Relaxed structures from a DFT study of Mo at the coincidence interface of Ru(0001) with two sheets of graphene

They can include metastable forms and reference structures, such as a clean host or a free molecule. Learned potentials proposed many of the starting structures, and made any amorphous part.

A slab (C64MoRu91, net moment 5.8 μB), relaxed in r2SCAN+rVV10 with the first 45 atoms held:
156
Lattice="9.4387 2.3355 0 -6.7419 7.0064 0 0 0 32.23" pbc="T T F"
C 0.99 0.979 9.718
C 2.339 0.591 9.763
C 3.349 1.564 9.815
C 0.652 2.34 9.763
C 9.419 2.34 9.763
C -0.696 2.728 9.815
C 8.071 2.727 9.815
C 3.01 2.925 9.8
C 1.661 3.314 9.815
C 5.372 3.507 9.839
C 4.023 3.898 9.829
C 7.733 4.089 9.8
C 6.385 4.48 9.829
C 3.686 5.261 9.839
C 6.048 5.844 9.839
C -4.065 6.236 9.815
C 4.7 6.234 9.829
C 4.363 7.597 9.8
C 3.015 7.985 9.815
C 4.696 1.176 9.93
C 7.061 1.758 9.931
C 5.709 2.147 9.916
C -1.033 4.089 9.93
C -2.381 4.481 9.916
C 1.326 4.673 9.931
C 2.339 5.649 9.916
C -2.72 5.847 9.931
C 2.005 7.013 9.93
C -0.021 5.062 10.002
C -1.71 6.819 10.002
C 0.657 7.403 10.002
C -0.358 6.428 10.066
Ru -0.355 1.76 13.117
Ru 2.34 1.753 13.117
Ru 5.035 1.762 13.11
Ru -1.71 4.089 13.11
Ru 1.001 4.087 13.111
Ru 3.694 4.088 13.114
Ru 6.385 4.1 13.114
Ru -5.756 6.429 13.117
Ru -3.065 6.421 13.111
Ru -0.358 6.428 13.096
Ru 2.343 6.426 13.11
Ru 5.028 6.424 13.114
Ru 0.99 8.775 13.111
Mo 7.07 1.766 3.937
C -0.008 0.008 6.482
C 2.348 0.592 6.492
C 4.704 1.174 6.514
C -0.347 1.371 6.484
C -1.696 1.763 6.492
C 7.067 1.758 6.465
C 2.011 1.953 6.49
C 0.663 2.343 6.491
C 4.368 2.538 6.505
C 3.022 2.926 6.501
C -2.034 3.123 6.509
C 6.728 3.128 6.483
C 5.379 3.513 6.503
C 0.325 3.705 6.513
C -1.022 4.094 6.523
C 2.685 4.289 6.511
C 1.337 4.678 6.521
C -3.72 4.872 6.508
C 5.044 4.874 6.507
C 3.696 5.261 6.512
C -1.361 5.455 6.534
C -2.709 5.845 6.52
C 6.056 5.846 6.508
C 1 6.038 6.529
C -0.35 6.426 6.535
C -5.404 6.624 6.488
C 3.361 6.623 6.509
C 2.014 7.01 6.513
C -3.047 7.207 6.511
C 4.371 7.597 6.499
C -0.691 7.786 6.51
C 1.681 8.373 6.486
Ru -1.706 2.537 15.158
Ru 0.993 2.536 15.156
Ru 3.69 2.534 15.158
Ru 6.384 2.536 15.157
Ru 9.079 2.535 15.156
Ru -3.055 4.869 15.157
Ru -0.357 4.872 15.151
Ru 2.341 4.87 15.157
Ru 5.036 4.87 15.163
Ru -4.402 7.204 15.156
Ru -1.704 7.204 15.151
Ru 0.989 7.205 15.151
Ru 3.686 7.204 15.158
Ru -0.358 1.757 17.288
Ru 2.339 1.756 17.288
Ru 5.036 1.754 17.287
Ru -1.706 4.093 17.287
Ru 0.989 4.093 17.287
Ru 3.686 4.091 17.29
Ru 6.384 4.091 17.29
Ru -5.752 6.427 17.289
Ru -3.054 6.427 17.287
Ru -0.358 6.427 17.284
Ru 2.337 6.427 17.287
Ru 5.035 6.428 17.29
Ru 0.989 8.761 17.287
Ru -1.707 2.534 19.422
Ru 0.99 2.534 19.421
Ru 3.687 2.533 19.422
Ru 6.384 2.533 19.422
Ru 9.08 2.533 19.421
Ru -3.055 4.869 19.422
Ru -0.358 4.869 19.422
Ru 2.338 4.869 19.422
Ru 5.035 4.869 19.423
Ru -4.403 7.204 19.421
Ru -1.706 7.204 19.422
Ru 0.99 7.204 19.422
Ru 3.686 7.204 19.422
Ru -0.358 1.756 21.559
Ru 2.338 1.756 21.559
Ru 5.035 1.756 21.559
Ru -1.706 4.092 21.559
Ru 0.99 4.091 21.559
Ru 3.687 4.091 21.559
Ru 6.384 4.092 21.559
Ru -5.752 6.427 21.559
Ru -3.055 6.427 21.559
Ru -0.358 6.427 21.559
Ru 2.338 6.427 21.559
Ru 5.035 6.427 21.559
Ru 0.99 8.763 21.559
Ru -1.705 2.535 23.689
Ru 0.991 2.535 23.689
Ru 3.688 2.535 23.689
Ru 6.385 2.534 23.689
Ru 9.082 2.535 23.689
Ru -3.054 4.87 23.689
Ru -0.357 4.87 23.689
Ru 2.34 4.87 23.689
Ru 5.036 4.87 23.689
Ru -4.402 7.205 23.689
Ru -1.705 7.205 23.689
Ru 0.991 7.206 23.689
Ru 3.688 7.206 23.689
Ru -0.358 1.757 25.733
Ru 2.339 1.757 25.733
Ru 5.036 1.757 25.733
Ru -1.706 4.093 25.733
Ru 0.991 4.093 25.734
Ru 3.688 4.093 25.733
Ru 6.384 4.093 25.733
Ru -5.751 6.428 25.733
Ru -3.054 6.428 25.733
Ru -0.358 6.428 25.734
Ru 2.339 6.428 25.733
Ru 5.036 6.428 25.733
Ru 0.991 8.764 25.734
